Computed values

Within r2SCAN+rVV10, anatase TiO2 with 1 In for Ti and 1 P for Ti in 16 formula units (lowest arrangement found, stress-free, space group Pm, the ideal anatase cell's axes a ≤ b) (remark: not checked against measurements) is found to have a length of lattice vector a of 3.716 Å, a b lattice parameter of 3.835 Å, a c-axis length of 9.721 Å and a V_cell/Z of 34.64 Å^3.